Simulation summary

- Si(100)-(2×1), with one H on each dimer atom, cell's unreacted Si-H bonds (5, held in place) around the step Si-H* + Si(nPr)Cl3 → Si-Si(nPr)Cl2* + HCl, 1.2 nm² cell: PBEsol Born charges (remark: not checked against measurements; the product may have lower forms; rough, from few k-points) total IR absorption intensity of these bonds' stretches in the step's product state (E-field along the surface normal) 40 km/mol